Computed values

compound & symmetry & system & theory & remark & result \\
\hline
ordered Hg$_{0.5}$Cd$_{0.5}$O & C2/m & Hg self-interstitial (Hg$_\text{i}$) & r²SCAN with HSE06 band edges & further charges may be stable; The perfect crystal gains by a distortion that a defect or a carrier set off in another calculation, so it is probably unstable at 0 K, and these numbers are for the undistorted form & (2+/0) transition level above the valence band 1.33 eV; (2+/0) transition level below the conduction band 0.60 eV \\
CdSO₄·H₂O & P2₁/c & H vacancy, Wyckoff 4e, x = 0.43, y = 0.07, z = 0.3 & HSE06 & - & (+/0) donor level above the valence band 1.17 eV; donor ionization energy (+/0) 4.46 eV; acceptor ionization energy (0/-) 1.58 eV; (0/-) acceptor level below the conduction band 4.04 eV \\
YSc$_5$N$_6$ & C2/m & Sc monovacancy (VSc), site 4g at 0 0.33 0 & HSE06 & - & (3+/3-) transition level above the valence band 0.31 eV; (3+/3-) transition level below the conduction band 0.65 eV \\
PbAs$_2$O$_6$ & P$\bar{3}$1m & As-site Mo (MoAs) & r²SCAN with HSE06 band edges & - & acceptor ionization energy (0/-) 2.94 eV; (0/-) acceptor level below the conduction band 0.92 eV \\
calcium metagermanate wollastonite & - & O-site N (NO), site 2i at 0.26 0.32 0.27 & r²SCAN with HSE06 band edges & - & (3+/2+) triple donor level above the valence band 0.47 eV \\
RuAsTe & P21/c & Te vacancy & DD-RSH-CAM & further charges may be stable & (2+/+) double donor level above the valence band 0.44 eV; (2+/+) double donor level below the conduction band 1.12 eV; (+/0) donor level above the valence band 0.70 eV; donor ionization energy (+/0) 0.86 eV; acceptor ionization energy (0/-) 0.98 eV; (0/-) acceptor level below the conduction band 0.58 eV \\
marcasite-type RuTe2 & Pnnm & F on Te's site & HSE06 & - & acceptor ionization energy (0/-) 0.33 eV; (0/-) acceptor level below the conduction band 0.75 eV \\
barium metaniobate & Pbam & Nb self-interstitial (Nb$_\text{i}$) & r²SCAN with HSE06 band edges & further charges may be stable & (5+/3+) transition level above the valence band 3.04 eV; (5+/3+) transition level below the conduction band 1.04 eV; (3+/2+) triple donor level above the valence band 3.31 eV; (3+/2+) triple donor level below the conduction band 0.77 eV; (2+/+) double donor level above the valence band 3.65 eV; (2+/+) double donor level below the conduction band 0.43 eV \\
TeSe & P1 & I on Se's site, site 1a at 0.5 0.23 0.68 & HSE06 & - & (+/0) donor level above the valence band 0.86 eV; donor ionization energy (+/0) 0.16 eV; acceptor ionization energy (0/-) 0.96 eV; (0/-) acceptor level below the conduction band 0.06 eV \\
ordered Ba$_{0.25}$Sr$_{0.75}$F$_2$ & Pm$\bar{3}$m & Sr-site vanadium & r²SCAN with HSE06 band edges & - & (3+/2+) triple donor level above the valence band 1.51 eV; (3+/2+) triple donor level below the conduction band 7.12 eV; (2+/+) double donor level above the valence band 2.91 eV; (2+/+) double donor level below the conduction band 5.72 eV; (+/0) donor level above the valence band 5.51 eV; donor ionization energy (+/0) 3.11 eV \\
PdSe$_2$O$_5$ & C2/c & Pd-site Mn (MnPd) & r²SCAN+rVV10 with HSE06 band edges & - & (+/0) donor level above the valence band 1.31 eV; donor ionization energy (+/0) 1.55 eV \\
Sr$_3$TeS$_2$ & Immm & Te self-interstitial (Te$_\text{i}$) & r²SCAN+rVV10 with HSE06 band edges & - & (+/0) donor level above the valence band 0.36 eV; donor ionization energy (+/0) 2.28 eV; (0/2-) transition level above the valence band 2.14 eV; (0/2-) transition level below the conduction band 0.51 eV \\
Ag$_2$CdSnSeS$_3$ & Cm & Se-site N (NSe) & DD-RSH-CAM & - & acceptor ionization energy (0/-) 0.74 eV; (0/-) acceptor level below the conduction band 0.75 eV \\
hafnium(IV) nitride & C2/m & N self-interstitial (N$_\text{i}$) & r²SCAN with HSE06 band edges & further charges may be stable & (3+/2+) triple donor level above the valence band 0.34 eV \\
Ag2SnGeS4 & Pmn21 & S vacancy, site 4b at 0.2 0.19 0.59 & DD-RSH-CAM & further charges may be stable & (2+/0) transition level above the valence band 0.36 eV; (2+/0) transition level below the conduction band 1.98 eV \\
AlF3 & Cmcm & Ge on Al's site, site 8d at 0.25 0.25 0 & r²SCAN with HSE06 band edges & further charges may be stable & (+/-) transition level above the valence band 6.59 eV; (+/-) transition level below the conduction band 3.67 eV \\
rock-salt PbTe & Fm-3m & Pb on Te's site & HSE06 & - & (-/2-) double acceptor level above the valence band 0.52 eV; (-/2-) double acceptor level below the conduction band 0.63 eV \\
zinc-blende Ge$_{0.5}$Si$_{0.5}$ & F$\bar{4}$3m & Ge-site La (LaGe) & r²SCAN with HSE06 band edges & - & (+/0) donor level above the valence band 0.29 eV; donor ionization energy (+/0) 0.81 eV; acceptor ionization energy (0/-) 0.43 eV; (0/-) acceptor level below the conduction band 0.67 eV \\
BaY$_2$Si$_2$O$_7$F$_2$ & P$\bar{1}$ & Ba-site La (LaBa) & r²SCAN with HSE06 band edges & - & (+/0) donor level above the valence band 5.55 eV; donor ionization energy (+/0) 1.38 eV; acceptor ionization energy (0/-) 6.22 eV; (0/-) acceptor level below the conduction band 0.71 eV; (-/2-) double acceptor level above the valence band 6.28 eV; (-/2-) double acceptor level below the conduction band 0.65 eV \\
Sr3SnAs4 & Pnma & interstitial H & HSE06 & - & (+/-) transition level above the valence band 0.52 eV; (+/-) transition level below the conduction band 0.62 eV \\
Ti2Pd2AlSb & I-42d & C on Sb's site & DD-RSH-CAM & - & (+/0) donor level above the valence band 0.08 eV \\
TaPtGa & F$\bar{4}$3m & Ga-site C (CGa) & HSE06 & further charges may be stable & (+/2-) transition level above the valence band 0.99 eV; (+/2-) transition level below the conduction band 0.64 eV; (2-/3-) triple acceptor level above the valence band 1.03 eV; (2-/3-) triple acceptor level below the conduction band 0.60 eV \\
platinum(IV) sulfide & R$\bar{3}$m & Pt self-interstitial (Pt$_\text{i}$) & HSE06 & further charges may be stable & (2+/+) double donor level above the valence band 0.98 eV; (2+/+) double donor level below the conduction band 1.10 eV; (+/0) donor level above the valence band 1.31 eV; donor ionization energy (+/0) 0.76 eV \\
rutile germanium oxide & P4$_2$/mnm & O-site S (SO) & r²SCAN with HSE06 band edges & - & (2+/+) double donor level above the valence band 0.73 eV; (2+/+) double donor level below the conduction band 3.01 eV \\
rhombohedral LaAlO3 & R-3c & Ca on La's site next to N on O's site & PBE0 & Ca_La–N_O(+5) may not be converged & (5+/4+) transition level above the valence band 0.47 eV \\
orthorhombic zinc monoantimonide & Pbca & Sb-site O (OSb) & HSE06 & further charges may be stable & (+/3-) transition level above the valence band 0.10 eV; (+/3-) transition level below the conduction band 0.52 eV \\
glassy Si$_{36.36}$N$_{18.18}$O$_{45.45}$ (at.%) & - & N-site C (CN), mean over sites & HSE06 & this method failed its lab check in oxides; a learned potential made the glass; HSE06 spreads holes too much in silica; often metastable; the carrier often lies away from the defect & (2+/+) double donor level above the valence band 0.13 eV; (2+/+) double donor level below the conduction band 5.32 eV \\
magnesium tantalate & P4$_2$/mnm & Ta monovacancy (VTa) & HSE06 & further charges may be stable & (+/0) donor level above the valence band 0.64 eV; donor ionization energy (+/0) 3.77 eV \\
Sm$_3$Au$_3$Bi$_4$ & I$\bar{4}$3d & Bi-site O (OBi) & HSE06 & 4f levels left out & acceptor ionization energy (0/-) 0.45 eV; (0/-) acceptor level below the conduction band 0.32 eV; (-/2-) double acceptor level above the valence band 0.60 eV; (-/2-) double acceptor level below the conduction band 0.17 eV; (2-/3-) triple acceptor level above the valence band 0.68 eV; (2-/3-) triple acceptor level below the conduction band 0.09 eV \\
Ba2CaAl2As4 & C2/m & Cr on Al's site & HSE06 & - & acceptor ionization energy (0/-) 0.31 eV; (0/-) acceptor level below the conduction band 0.53 eV \\
SrMgSi & Pnma & H interstitial defect (H$_\text{i}$) & HSE06 & further charges may be stable & (+/-) transition level above the valence band 0.08 eV; (+/-) transition level below the conduction band 0.27 eV \\
Na3Ag3W2O6F6 & R-3 & Ni on W's site & r²SCAN with HSE06 band edges & - & (2+/+) double donor level above the valence band 0.22 eV; (2+/+) double donor level below the conduction band 3.80 eV; (+/0) donor level above the valence band 0.77 eV; donor ionization energy (+/0) 3.25 eV; acceptor ionization energy (0/-) 1.50 eV; (0/-) acceptor level below the conduction band 2.52 eV \\